Computed values

Formula	System	Theory	Wiberg bond order from Ru to the ligand's carboxyl O	Lowest Wiberg bond order from Ru to oxo	Highest Wiberg bond order from Ru to oxo	Wiberg bond order from Ru to hydroxide	Wiberg bond order from Ru to water
water-solvated [RuO2(C2H3O2)(OH)(H2O)] complex	trigonal bipyramidal, triplet, ligand bound by 1 carboxyl O; ligand, in any protonation state: acetate	ωB97M-V/SMD//B3LYP-D4 with no outer waters	0.43	1.46	1.48	0.77	0.27